DD-RSH-CAM predicts that a Ba-on-Zr substitution (BaZr) in ordered Hf0.5Zr0.5O2 in P2_1, No. 4 (chemically ordered alloy) has an ε(0/-2) − E_v of 2.28 eV and an E_c − ε(0/-2) of 4.44 eV.

G₀W₀@r²SCAN + r²SCAN relaxation energies gives interstitial Cl (Cl_{i}) in zircon (ZrSiO4) (remark: a lower state may be missing; an unsure finite-size correction; the host's gap may be too narrow; not converged with the cell's size; not checked against measurements) an ε(+4/+3) − E_v of 0.42 eV and an ε(+3/+1) − E_v of 1.60 eV.

DFT-HSE06 gives a C-on-B substitution next to a C-on-N substitution (CB–CN) in boron nitride in F-43m, No. 216 (energetically preferred configuration in each charge state) (remark: not checked against measurements) an ε(+1/0) − E_v of 0.07 eV, a pressure coefficient of the energy separation from the VBM up to the (+1/0) level of -3 meV/GPa and a shift per unit pressure of the (+1/0) trap depth measured from the conduction band edge, E_C − E_T of 6 meV/GPa.

HISS gives the O self-interstitial (O_{i}) in hafnium dioxide in Pca2_1, No. 29 (μ_tot(q = +2) = 0 μB, μ_tot(q = +1) = 1 μB, q = +2 in a metastable atomic configuration) (remark: one charge is never the lowest (negative U); the host itself traps this carrier about as well; this method missed its lab check) an ε(+2/+1) − E_v of 0.83 eV and an E_c − ε(+2/+1) of 6.14 eV.

DFT-HSE06 predicts that B on C's site next to Mg on Si's site in 4H-SiC in P63mc (in its lowest form at each charge) (remark: its two charges lie on unlike sites or axes; not checked against measurements) has an ε(-1/-2) − E_v of 1.96 eV, a pressure coefficient of the energy separation from the VBM up to the (-1/-2) level of 6 meV/GPa and a shift per unit pressure of the (-1/-2) trap depth measured from the conduction band edge, E_C − E_T of -4 meV/GPa.

r²SCAN with HSE06 band edges predicts that a Co-on-In substitution (CoIn) in ordered In0.25Al0.75P in P-43m, No. 215 (chemically ordered alloy) (remark: less sure for a partly filled d or f shell; the host's gap may be too narrow; this method missed its lab check) has an ε(+1/0) − E_v of 0.39 eV, an E_c − ε(+1/0) of 2.02 eV, an ε(0/-1) − E_v of 0.67 eV and an E_c − ε(0/-1) of 1.73 eV.

DFT-HSE06 gives a Hf-on-Al substitution next to the O self-interstitial (Hf_{Al}–O_{i}) in corundum (aluminium oxide) (energetically preferred configuration in each charge state) (remark: not checked against measurements) an ε(+2/+1) − E_v of 0.55 eV, a pressure coefficient of the energy separation from the VBM up to the (+2/+1) level of -5 meV/GPa and a shift per unit pressure of the (+2/+1) trap depth measured from the conduction band edge, E_C − E_T of 56 meV/GPa.

G₀W₀@r²SCAN + r²SCAN relaxation energies gives Pt on Li's site in ferroelectric LiTaO3 in R3c (remark: spin-orbit coupling matters here, and is left out; less sure for a partly filled d or f shell; the host's gap is unsure; not converged with the cell's size; not checked against measurements) an ε(+3/+1) − E_v of 3.30 eV and an ε(+1/-1) − E_v of 3.55 eV.

DD-RSH-CAM gives Bi on Si's site in Si2ON2 in Cmc21 (remark: spin-orbit coupling matters here, and is left out; the host's gap may be too wide; this method missed its lab check) an ε(-3/-4) − E_v of 6.93 eV and an E_c − ε(-3/-4) of 1.20 eV.

DFT-HSE06 predicts that Cu on Ti's site in rutile TiO2 in P42/mnm (net spin 1 μB at charge -2 and 0 μB at charge -3) (remark: depends on the cell's size) has an ε(-2/-3) − E_v of 2.88 eV and an E_c − ε(-2/-3) of 0.54 eV.

HSEsol gives an Al-on-Si substitution next to a B-on-Si substitution (AlSi–BSi) in hafnium orthosilicate in I4_1/amd, No. 141 (energetically preferred configuration in each charge state) (remark: not checked against measurements) an ε(0/-1) − E_v of 1.33 eV, a pressure coefficient of the energy separation from the VBM up to the (0/-1) level of -25 meV/GPa and a shift per unit pressure of the (0/-1) trap depth measured from the conduction band edge, E_C − E_T of 48 meV/GPa.

DD-RSH-CAM gives a Sn-on-S substitution (SnS) in ordered GeSe0.75S0.25 in P-1, No. 2 (chemically ordered alloy) (remark: a charge may not be stable) an ε(+4/+2) − E_v of 0.21 eV and an E_c − ε(+4/+2) of 1.20 eV.

DD-RSH-CAM predicts that interstitial Fe (Fe_{i}) in hawleyite (cadmium(II) sulfide) (remark: a lower state may be missing; less sure for a partly filled d or f shell; a charge may not be stable; this method missed its lab check) has an ε(+3/+2) − E_v of 0.23 eV and an E_c − ε(+3/+2) of 2.45 eV.

DD-r²SCAN predicts that Pt at a substitutional site next to Se at a substitutional site (PtSi–SeSi) in elemental silicon (energetically preferred configuration in each charge state) has an ε(+2/+1) − E_v of 0.27 eV, a pressure coefficient of the energy separation from the VBM up to the (+2/+1) level of -1 meV/GPa and a shift per unit pressure of the (+2/+1) trap depth measured from the conduction band edge, E_C − E_T of -16 meV/GPa.

DD-r²SCAN gives Pt at a substitutional site (PtC) in cubic diamond (carbon) (spin-polarized, total moment 1 μB at charge state +1 and 0 μB at charge state 0) (remark: the spin is unsure) an ε(+1/0) − E_v of 2.63 eV and an E_c − ε(+1/0) of 2.96 eV.

DFT-r2SCAN gives Ni on Ga's site in zinc-blende GaP in F-43m (net spin 3 μB at charge 0 and 2 μB at charge -1) (remark: this method missed its lab check) an ε(0/-1) − E_v of 0.45 eV and an E_c − ε(0/-1) of 1.40 eV. In the lab, GaP (F-43m) shows a defect level above the valence band of 500 meV (for Ni, acceptor, Ni3+ (d7)) and a defect level below the conduction band of 0.82 eV (for Ni, acceptor, one of two levels).

DFT-r2SCAN gives a Fe-on-Al substitution (FeAl) in rhombohedral perovskite lanthanum aluminum oxide (spin-polarized, total moment 5 μB at charge state 0 and 4 μB at charge state -1) (remark: this method missed its lab check) an ε(0/-1) − E_v of 3.16 eV and an E_c − ε(0/-1) of 1.23 eV.

r²SCAN with HSE06 band edges predicts that Ba on Zr's site in ZrO2 in Pca21 (remark: the host's gap may be too narrow; the carriers probably lie mostly on the host's atoms) has an ε(0/-2) − E_v of 1.49 eV and an E_c − ε(0/-2) of 4.00 eV.

DFT-HSE06 predicts that interstitial Ag in B4C in Cm (remark: a lower state may be missing; less sure for a partly filled d or f shell; a charge may not be stable; the host's gap may be too narrow; the guest may have taken a host atom's site; this method missed its lab check) has an ε(-1/-2) − E_v of 3.20 eV, an E_c − ε(-1/-2) of 0.61 eV, an ε(-2/-3) − E_v of 3.20 eV and an E_c − ε(-2/-3) of 0.61 eV.

DFT-r2SCAN gives an interstitial Rh atom in densified a-SiO2 (averaged over cells with only the lowest-energy site of each counted) (remark: not checked against measurements; the glass is a bond-switching model; inside a band) an ε(+3/+2) − E_v of -0.75 eV.

DD-r²SCAN gives a Te-on-As substitution next to an In vacancy (TeAs–VIn) in CuAu-I ordered In0.5Ga0.5As (atomically ordered alloy, global-minimum geometry for each charge state q) (remark: not checked against measurements) an ε(-1/-2) − E_v of 0.47 eV, a pressure coefficient of the energy separation from the VBM up to the (-1/-2) level of 4 meV/GPa and a shift per unit pressure of the (-1/-2) trap depth measured from the conduction band edge, E_C − E_T of 95 meV/GPa.

r²SCAN+rVV10+SOC predicts that an intralayer W interstitial in free-standing monolayer WSi2N4 (remark: such values missed their lab check) has an ε(+2/+1) − E_v of -0.57 eV, an E_c − ε(+2/+1) of 2.80 eV, a vacuum-referenced (+2/+1) charge transition level of -5.79 eV, an ε(-1/-2) − E_v of 2.70 eV, an E_c − ε(-1/-2) of -0.47 eV and a vacuum-referenced (-1/-2) charge transition level of -2.52 eV.

DD-RSH-CAM predicts that a Rh-on-Ge substitution (RhGe) in hexagonal germanium oxide (remark: not converged with the cell's size; less sure for a partly filled d or f shell; the carriers may be the host's own; a charge may not be stable; the host's gap may be too wide) has an ε(+4/+1) − E_v of 2.66 eV and an E_c − ε(+4/+1) of 5.72 eV.

G₀W₀@r²SCAN + r²SCAN relaxation energies predicts that interstitial Pd in WO3 in P21/c (remark: not converged with the cell's size; a lower state may be missing; a charge may not be stable; less sure for a partly filled d or f shell; the host's gap is unsure; a doubtful quasiparticle; not checked against measurements) has an ε(+1/0) − E_v of 3.23 eV.